[DFT (PBE)] NiPdSi2 [P21/m, #11]: lattice parameter a = 5.419 Å, b = 3.403 Å, unit cell dimension c = 5.939 Å, ρ_calc = 6.711 g/cm3, average nearest-neighbor distance ⟨d_NN⟩ = 2.352 Å, cell angle beta (conventional cell) = 90.47 °
[r2SCAN meta-GGA] AlGa2P3 [Imm2, #44]: lattice parameter a = 3.861 Å, b = 11.58 Å, unit cell dimension c = 5.455 Å